DFT results

formula & symmetry & system & functional & remark & result & experiment \\
\hline
trigonal ZnS & P3m1 & - & M06-SX & - & theoretical widest DOS gap near the Fermi level EF 3.556 eV; theoretical energy separation between the highest filled and lowest empty states 3.556 eV & ZnS (sphalerite, F-43m): band gap = 3.8 eV (p-type) \\
rhombohedral TaNa3Te4 & R3m & - & DFT (PBEsol) & - & atomic volume 30.8 A^3/atom & - \\
orthorhombic GdSi & Pnma & (0 1 0)-oriented surface, 3.8 Å thick film & HISS & - & largest local magnetic moment (spin contribution) 7.102 μB & - \\
trigonal Nb3SBr7 & P3m1 & nanosheet, 2-layer & HSE12s & - & theoretical energy gap 0.71 eV & - \\
monoclinic CdC4N2H4Cl2 & C2/m & point defect Te(Cl), 1 in every 4 substituted & PBEsol+D3 & - & total magnetic moment per cell 1 μB; largest local magnetic moment (spin contribution) 0.886 μB & - \\
trigonal Na2KCsTe2 & P-3m1 & - & hybrid DFT (HSE06) & - & lattice parameter a 5.389 Å; lattice parameter c 9.032 Å; mass density 3.459 g/cm3; avg. NN distance rNN 3.345 Å; minimum nearest-neighbour distance 3.144 Å & - \\
tetragonal Fe2NbTi3 & P4/mmm & - & DFT-LDA & doubtful: it includes the strain energy of another functional's geometry & formation enthalpy -0.31 eV/atom & - \\
cubic IrMo3 & Pm-3n & point defect Bi(Mo), 1 in every 24 substituted & MS-PBEl & - & mean density of states in a window of roughly ±0.4 eV centred on EF 1.003 states/eV per atom & - \\
Ba3In2O5Se & P4/mmm & neutral Cu interstitial, 33-atom cell & hybrid DFT (HSE06) & - & theoretical widest DOS gap near the Fermi level EF 1.647 eV; theoretical energy separation between the highest filled and lowest empty states 0.000 eV & - \\
orthorhombic Al2Ag2Y & Cmme & - & OFR2 & - & mean density of states in a window of roughly ±0.4 eV centred on EF 0.492 states/eV per atom & - \\
orthorhombic VTaRuTiO8 & Imm2 & - & MACE-MPA-0 (machine-learned potential) & doubtful: the cell and its end members may not have kept one structure & mixing energy relative to Ti2TaVO8 and Ru2TaVO8 in the Imm2 structure 22.55 meV per atom & - \\
rhombohedral Mo3VTa2 & R-3m & - & r2SCAN+SOC & - & mean density of states in a window of roughly ±0.4 eV centred on EF 0.736 states/eV per atom; mixing energy relative to TaV2 and TaMo2 in the Fd-3m structure -63.41 meV per atom & - \\
trigonal ZnBeMgTe3 & P3m1 & - & r2SCAN+D3(BJ) & doubtful: it includes the strain energy of another functional's geometry & formation enthalpy -0.61 eV/atom & - \\
orthorhombic Pd5V & Cmmm & (1 0 0)-oriented surface, 7.7 Å thick film & MEAM (force field) & - & surface energy 2.03 J/m² & - \\
Au8Ge & I4/mmm & - & DFT (PBEsol) & - & mean density of states in a window of roughly ±0.4 eV centred on EF 0.347 states/eV per atom & - \\
Au12Ag3Al & P4/mmm & In substituting for Au (site 2 of 5), 1 in 24 & SevenNet-l3i5 (machine-learned potential) & - & substitutional energy 0.16 eV & - \\
Ir4Sb4TeS3 & R3 & - & DFT (PBEsol) & - & theoretical energy gap 0.97 eV & - \\
hexagonal Sn & P6_3/mmc & (0001)-oriented surface, slab thickness 22.7 Å, H-passivated & DFT (r2SCAN) & - & vacuum work function 4.48 eV & - \\
infinite-layer NiLaO2 & - & - & DFT (r2SCAN) & - & mean density of states in a window of roughly ±0.4 eV centred on EF 0.540 states/eV per atom; largest local magnetic moment (spin contribution) 0.939 μB & - \\
tetragonal Ga2CuPd3 & P4/mmm & point defect Pt(Cu), 1 in every 4 substituted & hybrid DFT (HSE06) & - & mean density of states in a window of roughly ±0.4 eV centred on EF 0.264 states/eV per atom & - \\
Ba6SnGeO2 & Fm-3m & - & DFT (PBEsol) & - & formation enthalpy -1.38 eV/atom & - \\
trigonal WTaN & P31m & (10-10)-oriented surface, 13.5 Å thick film & hybrid DFT (HSE06) & - & vacuum work function 4.27 eV & - \\
rhombohedral NbTa5 & R-3m & - & r2SCAN+SOC & - & atomic volume 18.5 A^3/atom & - \\
tetragonal Sn3AuPt4La2 & P-4m2 & point defect H(i)^0, 30 atoms per supercell & TM & - & mean density of states in a window of roughly ±0.4 eV centred on EF 0.569 states/eV per atom & - \\